compound  system  theory  remark  Gibbs energy rise at 25 °C (between the two points that set ωB97M-V's barrier) [kJ/mol]
Si(NH2)2F-N(SiH3)2 + N(CH3)4⁺/OH⁻ reaction in water (Si–N cleavage, silicon nitride cluster model)  associative route in 1 M pre-associated etchant with 3 extra explicit solvent waters  B3LYP-D4/C-PCM  this method missed its lab check; ωB97M-V's Si-N barriers are far below those from measured etch rates  52.9
the aqueous cleavage of the Si-O bond of Si-OH at a corner of the cage Si4O6, whose other corners bear H (a cluster model of SiO2) by HF  3 further explicit waters, etchant at 1 mol/L, associative path  B3LYP-D4/C-PCM  this method missed its lab check  36.5